We ran MACE-MPA-0 (machine-learned potential) on CoAl2 [I4/mmm] (remark: without LO-TO splitting) and found that its highest Γ-point phonon frequency is 437 cm^-1.